Simulation summary

CH₂CO adsorbed on the Mo(111) surface by rev-vdW-DF2 => ΔZPE_ads 0.05 eV, net atoms-in-molecules (AIM) charge of the adsorbate -1.04 e, ΔWF on adsorption, 1.2 nm² per adsorbate 0.12 eV, highest harmonic wavenumber of the adsorbate 3054 cm⁻¹
H2O adsorbed on Ru(0001) by rev-vdW-DF2 => ΔZPE_ads 0.07 eV, net atoms-in-molecules (AIM) charge of the adsorbate 0.03 e, ΔWF on adsorption, 1.02 nm² per adsorbate -0.50 eV, highest harmonic wavenumber of the adsorbate 3609 cm⁻¹